An O atom (bonded to 1 Ga and 2 Zn; to 1 Ga and 3 Zn without the defect; 2.48 Å from the defect) at an O vacancy (charge +2; the missing O was bonded to 1 In, 2 Ga and 1 Zn; nearest metals In at 2.3 Å, Zn at 2.3 Å, Ga at 2.4 Å, Ga at 2.7 Å and Ga at 2.9 Å) in amorphous InGaZnO4 was studied in r2SCAN (remark: not checked against measurements; a learned potential made the glass; includes a lasting rearrangement of the glass; without the cell's charged background, about 0.2 eV higher per unit of positive charge; with the core hole its sign may differ), where its initial-state O 1s binding-energy shift (relative to its element's mean in the defect-free film) equals 0.02 eV and its initial-state O 1s binding-energy shift (relative to the same atom without the defect) equals 0.06 eV.